Computed values

## triclinic PbGd15O24 (space group P1)
r2SCAN results
volumetric mass density: 7.75 g/cm^3
energy relative to competing phases: 14 meV per atom